Calculated properties

[PBE0-D3(BJ)//ωB97X-D3(BJ)] gaseous GaFI2, name: fluorodiiodogallium: vertical ionisation energy (VIE) = 9.76 eV
[ωB97M-V//ωB97X-D3(BJ)] gas-phase protolysis MoO2Cl2 + (CH3)3CNH2 → MoO2((CH3)3CNH)Cl + HCl: Eckart tunnelling factor κ at 100 °C for the highest TS = 1.3, Eckart tunnelling factor κ at 200 °C for the highest TS = 1.2, Eckart tunnelling factor κ at 300 °C for the highest TS = 1.1, Eckart tunnelling factor κ at 400 °C for the highest TS = 1.1